Computed values

formula, symmetry, system, functional, V/N [Å3/atom]
Hf₃Zr₂S₃Se₇, "P3m1, No. 156", -, rVV10, 24.9
Nb-Ru-Co compound Nb₂RuCo₃, "P6₃/mmc, No. 194", -, PET-OMat-S (machine-learned potential), 13.4
cobalt nickel silicide CoNi₃Si₄, "R3, No. 146", uniaxial [0001] strain of +2%, LDA, 10.7
sodium palladium carbide Na₂PdC₂, "P-3m1, No. 164", -, LDA, 17.0